Calculated properties

Compound	Case	Theory	Remark	Vertical ionization energy [eV]	Adiabatic ionization energy [eV]	Vertical electron affinity [eV]	Adiabatic electron affinity [eV]
gaseous Ni(NMe2)2	name: bis(dimethylamido)nickel	CCSD(T)//ωB97X-D3(BJ)	not checked against measurements; a ground state's spin is unsure	6.84	6.78	1.44	1.53